Simulation summary

Formula, Symmetry, Theory, Remark, Result
orthorhombic La2ZnO4, Pnma, "an optimally tuned hybrid (PBE-based, with a spin-orbit correction)", -, theoretical Eg^dir − Eg (optimally tuned hybrid) 0.04 eV
tetragonal Sr2TiO4(001)/cubic ZnAl2O4(100), -, r2SCAN+rVV10, -, shortest nearest-neighbor distance across the interface 1.72 angstrom; interface dipole (ID) -1.81 eV
monoclinic ScTaO4(010)/tetragonal MnF2(100) stack, -, r2SCAN+rVV10 with HSE06 band edges, -, barrier height for holes going from ScTaO4 to MnF2 -1.44 eV; barrier height for electrons going from MnF2 to ScTaO4 -0.463 eV
BaHf0.75Ti0.25O3/CaZrO3 on PrScO3(001), -, a dielectric-dependent hybrid + spin-orbit coupling, this method failed a lab check: barrier for electrons, barrier height for electrons going from BaHf0.75Ti0.25O3 to CaZrO3 1.41 eV
fcc Ag(100)/perovskite CaSnO3(010), -, r2SCAN+rVV10, -, shortest nearest-neighbor distance across the interface 2.28 angstrom; interface dipole (ID) -0.278 eV
perovskite KMgH3(110)/rhombohedral B(11-20), -, r2SCAN+rVV10, -, work of separation W_sep 2.32 J/m^2; shortest nearest-neighbor distance across the interface 1.20 angstrom; interface dipole (ID) -0.991 eV
"B2 PrMg(111)/fcc Al(111), fit 4", -, r2SCAN+rVV10, -, work of separation W_sep 1.99 J/m^2; shortest nearest-neighbor distance across the interface 2.76 angstrom; contact potential difference -1.52 eV
hexagonal Mg(10-10)/cubic BeSe(110), -, r2SCAN+rVV10, -, shortest nearest-neighbor distance across the interface 2.61 angstrom; interface dipole (ID) -0.656 eV
P-3m1 ZrTe2(0001) on P4/mbm RbAlF4(001), -, r2SCAN+rVV10 with HSE06 band edges, this method failed a lab check: a barrier's change between two metals on one substrate, Schottky barrier height for electrons 7.05 eV; Schottky barrier height for holes 2.61 eV
"pyrite-type PtAs2(110)/cubic InP(110), fit 2", -, r2SCAN+rVV10, -, work of separation W_sep 1.53 J/m^2; shortest nearest-neighbor distance across the interface 2.40 angstrom; interface dipole (ID) 0.242 eV
1L-Mo0.25W0.75Se2/1L-ZrSe2, -, r2SCAN+rVV10, -, Eb 15.8 meV/Å^2; interlayer distance 3.46 angstrom; interfacial dipole shift -0.0987 eV
tetragonal Pb2ZrTiO6(110) [perovskite (100)]/orthorhombic SiSe2(010), -, r2SCAN+rVV10, -, work of separation W_sep 0.391 J/m^2; shortest nearest-neighbor distance across the interface 2.95 angstrom; interface dipole (ID) 0.869 eV
tetragonal Zr2Si(001)/cubic TaN(100), -, r2SCAN+rVV10, -, work of separation W_sep 3.07 J/m^2; shortest nearest-neighbor distance across the interface 2.26 angstrom; contact potential difference 0.993 eV
fluorite-type NiSi2(111)/orthorhombic Ca3VN3(010), -, r2SCAN+rVV10, -, shortest nearest-neighbor distance across the interface 1.80 angstrom; interface dipole (ID) 2.68 eV
cubic NaF(100)/rock-salt MgO(100), -, r2SCAN+rVV10, -, work of separation W_sep 0.317 J/m^2; shortest nearest-neighbor distance across the interface 2.36 angstrom; interface dipole (ID) -0.766 eV
TiO2(101) (I4_1/amd)/rhombohedral GeSb2Te4(0001) stack, -, r2SCAN+rVV10 with HSE06 band edges, -, barrier height for holes going from TiO2 to GeSb2Te4 -3.63 eV; barrier height for electrons going from GeSb2Te4 to TiO2 -0.262 eV